DFT results

* baddeleyite-type HfO₂, tellurium at the oxygen position, on the O site with 4 Hf neighbours at a mean 2.20 Å, net spin 0 μB at charge +4 and 1 μB at charge +3: HISS (remark: it has rearranged away from the named sites; one charge is never the lowest (negative U); an unsure charge correction; such barriers missed their lab check, and real ones can be far lower) electron capture barrier from Marcus theory (initial charge state +4) 0.31 eV
* β-Si₃N₄ in P6₃/m, No. 176, silicon-on-nitrogen antisite, on the N site with 3 Si neighbours at a mean 1.73 Å, net spin 1 μB at charge +2 and 0 μB at charge +1: r²SCAN (remark: one charge would lose its carrier to a band; from an extrapolated curve; such barriers missed their lab check, and real ones can be far lower) ΔE_b for h⁺ capture (Marcus), initial charge state +1 0.31 eV
* diamond cubic Si in Fd-3m, S on Si's site next to interstitial Cl, net spin 0 μB at charge +1 and 1 μB at charge 0: HISS (remark: it has rearranged away from the named sites; one vibration describes it poorly; other motions may carry the capture; from an extrapolated curve; such barriers missed their lab check, and real ones can be far lower) ΔE_b for h⁺ capture (Marcus), initial charge state 0 0.35 eV
* 4H-SiC, calcium at the silicon position, on the quasi-cubic site of Si, net spin 2 μB at charge 0 and 1 μB at charge -1: r²SCAN (remark: the spin is unsure; such barriers missed their lab check, and real ones can be far lower) electron capture barrier from Marcus theory (initial charge state 0) 2.17 eV, ΔE_b for h⁺ capture (Marcus), initial charge state -1 0.24 eV